Computed values

thermal HfSi ALD on Si-terminated HfSi(210) (b < c < a) using a HfCl4/SiH2I2 pulse sequence, doses: 10 Pa for 2 s then 100 Pa for 10 s, with 5 s purges
functional: a mean-field microkinetic model on rev-vdW-DF2 (worse than guessing on published processes)
remark: this model missed its lab check; no growth of HfSi; that may be false, as this functional puts deposition too far uphill
net Hf growth per cycle (400 °C): 0.00 atoms/nm²
net Si growth per cycle (400 °C): 0.00 atoms/nm²

thermal ALD of HfN on Hf/N-terminated HfN(100) from Hf(N(CH3)2)3Cp, then NH3, doses: 10 Pa for 2 s then 100 Pa for 10 s, with 5 s purges
functional: a mean-field microkinetic model on rev-vdW-DF2 (worse than guessing on published processes)
remark: this model missed its lab check; the model lacks some of a nitride's states, so a lack of growth may be false; growth from the precursor alone may be false; the model has no sink for the precursor's carbon, so any that stays limits growth; saturation is unsure, as dense layers rebuild the surface; no growth of HfN; that may be false, as this functional puts deposition too far uphill
net Hf growth per cycle (100 °C): 0.00 atoms/nm²
net N growth per cycle (100 °C): 0.00 atoms/nm²
net Hf growth per cycle (400 °C): 0.014 atoms/nm²
net N growth per cycle (400 °C): 0.019 atoms/nm²